Q: What does HSE06 ΔSCF on r2SCAN geometries give for an O atom (of a hydroxyl; neighbours Ga at 2.01 Å (which has 4 O), Ga at 2.01 Å (3 O); H at 0.970 Å; 0.97 Å from the defect) at interstitial H (charge -1; as a hydroxyl; nearest metals Ga at 2.4 Å, Ga at 2.5 Å, Ga at 2.6 Å, Ga at 3.1 Å and Ga at 3.2 Å) in Ga-Zn-O in the amorphous phase (Ga:Zn at. ratio 5:1) (remark: a learned potential made the glass; metals trap two of the electrons; includes a lasting rearrangement of the glass; without the cell's charged background, about 0.2 eV higher per unit of positive charge)?
A: The E$_{B}$(O 1s) − ⟨E$_{B}$(O 1s, defect-free film)⟩ is 1.39 eV.

Task: estimate the r2SCAN+rVV10 result for a silicon dangling bond backed by two Si and one Ge near the interface of SiO$_{2}$ on Si$_{0.75}$Ge$_{0.25}$(110) biaxially strained to Si (0.8 Å into the Si0.75Ge0.25 from interface 2, total charge 0, reaction: Si• + HF → Si-F + H) (remark: one path at one site in one model; the released atom ends up bonded, not free; not checked against measurements).
Answer: activation energy of the forward reaction 1.33 eV, E$_{a}$,rev 1.29 eV and energy of reaction (final minus initial state) 0.04 eV

Task: estimate the r2SCAN+rVV10 on r2SCAN geometries result for one impact of a neutral 25 eV Ar atom on partially Cl-substituted H–Si(111), one H per top Si atom before 7.8 H→Cl exchanges per nm² (normal incidence, impact parameter 1.72 Å to Cl (2.1 Å above the top) and 1.72 Å to Si (at the top), slab at 0 K) (remark: not checked against measurements; one trajectory, not a mean).
Answer: post-impact energy change, relaxed slab holding the Ar plus departed species at rest, referenced to the pristine slab plus free projectile 6.44 eV

Task: estimate the ωB97X-D3(BJ) result for the transition state of the gas-phase oxidative addition Rh(hfac)(CO)2 + Si2H6 → Rh(SiH3)2(hfac)(CO)2 (singlet path; hfac: hexafluoroacetylacetonate).
Answer: breaking Si–Si bond length 2.44 Å, MBO(Si–Si) for the bond being broken 0.74, TS Rh-Si distance (shorter forming bond) 2.63 Å, MBO of the shorter forming Rh···Si bond at the TS 0.40, r(Rh–Si) of the longer forming bond 2.79 Å and MBO(Rh-Si), longer forming bond 0.32

Q: What does DD-PBE0 on HSE06 geometries give for substitutional Mn on the Hf site in ZrHfO$_{4}$ in Pc (polar orthorhombic phase, Hf and Zr in alternate (001) planes, charge +1, spin 2, about C1 symmetry, nucleus: Mn with 6 O at 1.87 to 1.99 Å, part of the defect and with the most spin) (remark: not checked against measurements; a state with opposed spins is lower; the ground state is unsure)?
A: The nuclear quadrupole coupling constant of ⁵⁵Mn is -10.0 MHz.

Q: What does LDA give for zinc-blende Zn$_{0.67}$Mg$_{0.33}$O doped with 4.17% Li on the cation sublattice and compensated by 2.08% vacancies on the O sublattice (fully relaxed, single Zn$_{30}$Mg$_{16}$Li$_{2}$O$_{47}$ SQS) (remark: not checked against measurements)?
A: The a is 4.501 Å.

Q: What does rev-vdW-DF2 give for P in Cmce (black-phosphorus-type structure, axes a < c < b, in tension along [100], other stresses relaxed) (remark: not checked against measurements; in r2SCAN+rVV10 an instability sets in before the peak)?
A: The ε$_{eng}$ at peak tensile stress is 23.6 %.

Q: What does r2SCAN give for Cl diffusing interstitially in Nb in Im$\bar{3}$m (highest saddle point along the three-dimensional migration path, Cl with 8 Nb in its first coordination shell) (remark: rough, from a coarse k-mesh)?
A: The relaxation volume ΔV$_{rel}$ is 22.6 Å³.

Task: estimate the PBEsol ΔSCF on r2SCAN+rVV10 geometries result for a Si atom (bonded to 3 H and N, and to O of the surface) of intact adsorbed SiH3(NiPr2) on clean monoclinic ZrO$_{2}$($\bar{1}$11) surface (surface concentration Γ = 0.75 nm⁻²) (remark: its lab check passed, but had no case like this).
Answer: binding energy E$_{b}$ of the silicon 2p3/2 level with respect to the vacuum level of the surface without adsorbates (calibrated to one measured line) 105.79 eV

Task: estimate the r2SCAN+rVV10 result for the reaction O-TaCl4* + H2O → O-TaCl3(OH)* + HCl (co-reactant's ligand exchange; following O-H* + TaCl5 → O-TaCl4* + HCl; the grafted Ta is bonded to two O of the surface) on hydroxylated monoclinic HfO$_{2}$($\bar{1}$11) surface bearing 2.3 terminal OH and 2.3 bridging OH per nm² (1.31 nm² supercell) (remark: the reference surface relaxed to a lower form; the saddle covers only part of the step; the surface rearranged as it relaxed; charges from the smooth valence density).
Answer: Bader charge on the reacting Hf atom in the transition state 2.64 e, Bader charge on the reacting Ta atom in the transition state 2.70 e and Bader charge on the reacting Cl atom in the transition state -0.65 e

Task: estimate the optB86b-vdW on r2SCAN geometries result for substitutional Pd on the Mo site in Mo$_{3}$Si in Pm$\bar{3}$n (remark: not checked against measurements).
Answer: dissolution energy of Pd with elemental bulk Pd and Mo as reference states 1.39 eV

Task: estimate the ωB97M-V/C-PCM//B3LYP-D4 result for H$_{3}$PO$_{4}$-assisted hydrolysis of the Ge–Si bond in the SiGe cluster model GeH$_{2}$(OH)-SiH$_{3}$ in aqueous solution (1 M etchant, +3 explicit H2O, direct reaction, no adduct formed) (remark: this method missed its lab check; ωB97M-V's barriers for Ge and SiGe are far above those from measured etch rates).
Answer: Gibbs free energy barrier at 25 °C (largest rise from the reactants or any preceding minimum) 188.3 kJ mol⁻¹ and log10 of the pseudo-first-order Eyring rate constant per bond in s⁻¹ at 25 °C and 1 mol/L etchant -20.2

Q: What does HISS give for nitrogen substituting for oxygen near the interface of amorphous HfO$_{2}$ on amorphous InGa$_{3}$Zn$_{2}$O$_{8}$ (interface 1, depth 0.1 Å into a-InGa$_{3}$Zn$_{2}$O$_{8}$, CN(Hf) = 2, CN(In) = 1) (remark: one site in one model; includes a wider rearrangement of the stack; not converged with the cell's size; the same calculation in HSE06 missed its lab check)?
A: The thermodynamic charge-state transition energy (+5/+4) measured from the valence band top of amorphous InGa$_{3}$Zn$_{2}$O$_{8}$ is 2.32 eV.

Task: estimate the r2SCAN result for a substrate-free layer, 0.68 nm thick, parallel to the (112) plane of NbAs in I4$_{1}$md (6 atomic planes, asymmetric terminations, Nb-terminated upper surface with an ordered array of 3.2 Cl adatoms per nm², 300 K, current parallel to [1$\bar{1}$0]) (remark: not checked against measurements; magnetic here, unlike the bulk, perhaps spuriously; functionals differ widely on its moments; very sensitive to the Fermi level; for the clean film: gapped, so only thermal carriers conduct and the value is very unsure).
Answer: ballistic conductance normalized to the clean-film value in the same crystallographic direction 3.36

Q: What does harmonic transition-state theory on RPBE//rev-vdW-DF2 give for the reaction Al(N(CH3)2)2(MeCp)* → Al(N(CH3)2)(MeCp)* + N(CH3)2* on Al-terminated D023-ZrAl3(110)?
A: The log₁₀ of the forward rate constant k$_{f}$ (s⁻¹) at 200 °C is 9.6, the log₁₀ of the forward rate constant k$_{f}$ (s⁻¹) at 300 °C is 10.3, the log₁₀ of the forward rate constant k$_{f}$ (s⁻¹) at 400 °C is 10.7, the log10 of the reverse rate coefficient in s⁻¹ per surface site at 300 °C, for unit coverages of the reacting species is 0.8 and the log10 of the fraction of gas-phase collisions with the surface that lead to reaction at 300 °C is -3.0.

Task: estimate the TASK on r2SCAN geometries result for α-Ga$_{2}$O$_{3}$ (R-3c) doped with Ti on 3.12% of the Ga sites (1.3×10²¹ cm⁻³) (periodic neutral doping, host r2SCAN lattice, site symmetry 1, without spin-orbit coupling) (remark: not checked against measurements; another form is close in energy, and other methods may prefer it).
Answer: calculated centre of gravity of the majority-spin impurity band in the band gap above the top of the valence band 4.34 eV, calculated E$_{min}$ − E$_{VBM}$ for the majority-spin impurity band in the gap 4.33 eV, calculated top of the majority-spin in-gap impurity band relative to the VBM 4.34 eV, fractional occupation of the majority-spin impurity band in the band gap 100 %, weight of the majority-spin in-gap impurity states on the Ti site 88 % and contribution of the atoms neighboring Ti to the majority-spin in-gap impurity band 6 %

Task: estimate the r2SCAN result for Si diffusion along the coincidence interface of Mo(110) with β-Si3N4(0001) (matched at 15:2 surface cells, rotated by 19.5°, Si3N4 strained by 3.6% and 1.5%) (remark: this method missed its lab check; an idealized interface).
Answer: migration barrier of the Si_Mo–V_Mo complex in the [$\bar{1}$11] direction 2.95 eV, migration barrier of the Si_Mo–V_Mo complex in the [1$\bar{1}$2] direction 2.95 eV, E$_{m}$(Si_i) along [$\bar{1}$11], interstitial or interstitialcy 3.57 eV and E$_{m}$(Si_i) along [1$\bar{1}$2], interstitial or interstitialcy 3.54 eV

Q: What does rev-vdW-DF2 with spin-orbit coupling give for 4-layer GaS with AbbA CaaC AbbA BccB stacking (stacking listed bottom to top, anions in uppercase) (remark: not checked against measurements)?
A: The VBM energy at 0.07 of the way from Γ to K, with the vacuum level above the slab set to zero is -5.936 eV, the layer-projected weight of the valence band maximum (VBM) on layer 1 from the bottom is 13 %, the layer-projected weight of the valence band maximum (VBM) on layer 2 from the bottom is 35 %, the layer-projected weight of the valence band maximum (VBM) on layer 3 from the bottom is 37 %, the layer-projected weight of the valence band maximum (VBM) on layer 4 from the bottom is 15 % and the E$_{C}$(Γ) − E$_{vac}$,top is -4.187 eV.

Q: What does HSE06 give for substitutional Co on the Zn site in zinc-blende ZnS in F$\bar{4}$3m (most favourable atomic arrangement for each defect charge) (remark: not checked against measurements)?
A: The lowest principal elastic dipole moment at charge -1 and E$_{F}$ = E$_{v}$ (positive sign: defect expands the lattice) is -2.1 eV, the intermediate principal double-force moment of the defect (elastic dipole, positive = expansive), charge -1, Fermi level at the top of the valence band is -2.1 eV and the largest principal value of the elastic dipole tensor in charge state -1 with the Fermi level at the VBM (positive for lattice expansion) is -0.6 eV.

Task: estimate the r2SCAN result for Bi diffusion via vacancies in HfN in Fm$\bar{3}$m (at a N lattice site with a paired N vacancy, rich limits bounded by the pure elements or by spontaneously forming vacancies, no competing compounds included) (remark: this method missed its lab check; diffusion in real samples may be far faster).
Answer: Q with thermal equilibrium vacancies (Hf-rich limit) 2.68 eV and Q with thermal equilibrium vacancies (N-rich limit) 3.57 eV

Task: estimate the HSE06 on r2SCAN geometries result for BP (F-43m) with 6.25% of the P atoms replaced by Si (2.7×10²¹ cm⁻³) (periodically repeated neutral dopants, lattice constants fixed at the undoped r2SCAN values, no SOC) (remark: not checked against measurements).
Answer: Fermi-surface band velocity as a fraction of the undoped band's, corrected for folding by the dopant superlattice 0.99, fraction of spectral weight remaining in the unfolded band at the Fermi surface (FS) 81 %, contribution of silicon orbitals to the band on the Fermi surface (FS) 7.5 % and fraction of the band on the replaced host atom prior to doping, at the Fermi surface 3.6 %

Q: What does LAK on r2SCAN geometries give for an O atom (bonded to 2 In, 1 Ga and 1 Zn; 3.40 Å from the defect) at interstitial H (charge -1; as a hydroxyl; nearest metals In at 2.6 Å, Zn at 2.6 Å, Zn at 2.6 Å, In at 2.7 Å and In at 2.8 Å) in a-In–Ga–Zn–O with cation ratio In:Ga:Zn = 2:1:2 (remark: such values missed their lab check; a learned potential made the glass; it may ionize in a larger cell; metals trap two of the electrons, and in HSE06 such forms are almost never as stable as charge +1)?
A: The electric quadrupole coupling constant C_Q of the O-17 nucleus is 1.43 MHz.

Task: estimate the detailed balance with unit sticking on RPBE//rev-vdW-DF2 result for AlClI$_{2}$ adsorbed on Al/Cu-terminated θ-CuAl$_{2}$ (101) slab (remark: the same calculation in rev-vdW-DF2 missed its lab check on binding energies; some starts fell apart, so it may be short-lived).
Answer: common logarithm of the desorption rate coefficient k$_{des}$ in s⁻¹ at 200 °C 7.9, common logarithm of the desorption rate coefficient k$_{des}$ in s⁻¹ at 300 °C 9.4 and common logarithm of the desorption rate coefficient k$_{des}$ in s⁻¹ at 400 °C 10.4

Task: estimate the r2SCAN result for Mo at the (114)[1$\bar{1}$0] Σ9 STGB of fcc Ir (solute in place of Ir, solute density per area 0.8 nm⁻²) (remark: a lower structure may exist).
Answer: minimum Mo-Ir internuclear distance 2.65 Å, Bader charge on the molybdenum solute 1.23 e and solute-induced expansion normal to the boundary (relative to the clean boundary) 0.00 Å

Task: estimate the rev-vdW-DF2 result for N$_{2}$H$_{4}$(ads) on Cl-precovered Mo(321) with an Cl areal density of 7.2 × 10^14 cm⁻² (surface cell area 1.11 nm²) (remark: this method missed its lab check on clean surfaces).
Answer: adsorption energy E$_{ads}$ (negative = bound) -1.79 eV and E$_{ads}$ − E$_{ads}$(clean surface), positive if weaker 0.08 eV

Task: estimate the ωB97M-V/SMD//B3LYP-D4 result for the Hf-O bond of Hf(OH)$_{3}$-OZr(OH)$_{3}$ (model cluster of doped or mixed HfO$_{2}$) cleaved in water by HCl (1 M pre-complexed etchant, +3 explicit H2O, new metal-ligand bond forms first) (remark: this method missed its lab check; the change with temperature is unreliable; the metal has fewer neighbors than in many solids, so may react far more easily than its film; the metal may hold too few waters; ωB97M-V's barriers on metals are below measured ones; forms with a further bridge, which can be much lower, were left out).
Answer: Gibbs free energy barrier at 80 °C (largest rise from the reactants or any preceding minimum) 59.0 kJ mol⁻¹ and log10 k (Eyring, per bond, k in s⁻¹, 80 °C, 1 M preassociated etchant) 4.1

Task: estimate the B3LYP-D4/C-PCM result for the aqueous oxidation of the Si-H bond of Si(OH)3-H by peracetic acid with HF (extra explicit H2O: 3, etchant: 1 M and preassociated, oxidation: multistep) (remark: this method missed its lab check).
Answer: free energy rise between the two structures that determine the ωB97M-V barrier (25 °C) 78.4 kJ mol⁻¹

Task: estimate the r2SCAN + transition-state theory with a kT/h prefactor result for a Si dangling bond (backed by two Si and one O) near the interface of SiO2 on Si(001) under 1.5% biaxial compression (0.7 Å into the Si from interface 2, total charge 0, reaction: Si• + H2 → Si-H + H) (remark: one path at one site in one model; the released atom ends up bonded, not free; the same calculation in HSE06 missed its lab check).
Answer: common logarithm of the forward rate coefficient in s⁻¹, with zero-point correction, at 125 °C 9.8, common logarithm of the forward rate coefficient in s⁻¹, with zero-point correction, at 400 °C 11.3, log10 k$_{r}$ (s⁻¹, ZPE-corrected, T = 125 °C) 9.5 and log10 k$_{r}$ (s⁻¹, ZPE-corrected, T = 400 °C) 11.1

Task: estimate the PBE0-D3(BJ)/SMD//B3LYP-D4 result for the aqueous reaction C2H10O3Si3 (SMILES C[Si]1(C)O[SiH2]O[SiH2]O1) + H3PO4 → Si(CH3)2(OP(O)(OH)2)(OSiH2OSiH2OH) (undissociated molecules at 1 mol/L in pure water, no explicit solvent) (remark: checked against only a few measurements).
Answer: reaction Gibbs energy Δ$_{r}$G at 25 °C -1.9 kJ mol⁻¹

Q: What does rev-vdW-DF2 give for the band of the bend of OH bonded to Si (the lower in wavenumber of 2 such; one mode per cell) at the reacting site after the step O-H* + SiMe3(NC4H8) → O-SiMe2(NC4H8)* + CH4 on α-cristobalite SiO2(101) with 4.9 single silanols per nm² (1.6 nm² cell) (remark: such values missed their lab check in r2SCAN+rVV10; the product may have lower forms)?
A: The ω$_{harm}$ is 1048 cm⁻¹.

Task: estimate the transition-state theory on r2SCAN+rVV10 result for the reaction Zn-O + H2O → Zn-OH + H-O of one molecule with one Zn-O bond in a-ZnSnO$_{3}$ (one representative bond of length 1.99 Å between the attacked Zn (bound to 4 O) and the departing O (bound to 4 Zn, at 90°, 109° and 113° to the bond)) (remark: not checked against measurements; a learned potential made the glass; other bonds change too; the search is unsure in glasses with a metal; includes the molecule's move from another atom, where it may react more easily; rough, as the saddle's unstable mode wasn't resolved; no tunnelling or back reaction).
Answer: common logarithm of the rate constant in s⁻¹ at T = 400 °C, given a molecule neighboring the bond -1.8 and common logarithm of the rate constant in s⁻¹ at T = 900 °C, given a molecule neighboring the bond 4.5

Task: estimate the r2SCAN on HSE06 geometries result for substitutional Tc on the Si site in β-Si$_{3}$N$_{4}$ in P6$_{3}$/m (charge +2, spin 1/2, about Cs symmetry, nucleus: N with 2 Si at 1.78 to 1.81 Å and 1 Tc at 1.82 Å, 1.82 Å from the atom with the most spin, mean of 2 alike) (remark: in a test radical the isotropic part was over 25% off the all-electron value).
Answer: ¹⁴N Fermi contact hyperfine constant -2.58 MHz and dipolar hyperfine coupling T of ¹⁴N (A∥ = A$_{iso}$ + 2T) 1.87 MHz